| Formula | Symmetry | Method | Result |
|---|---|---|---|
| C2 Cr4 Ge1 P1 | P-6m2, No. 187 | DFT (r2SCAN) | density of states within about 0.4 eV of the Fermi level 0.657 states/eV per atom; spin polarisation near the Fermi level 43.24 %; largest spin moment on one atom 2.028 μB |
| S1 Si1 Y2 | I4_1/amd, No. 141 | DFT (LDA) | density of states within about 0.4 eV of the Fermi level 0.291 states/eV per atom |